| Crystal | Space group | Case | Theory | Remark | Surface energy γ [J m⁻²] |
|---|---|---|---|---|---|
| ZrTe3 | C2/m | (40-1) surface | r²SCAN+D4 | perhaps lowered by a distortion | 0.22 |
| V4ZnSi7 | C2/c | (110) surface | DFT (r2SCAN) | - | 1.96 |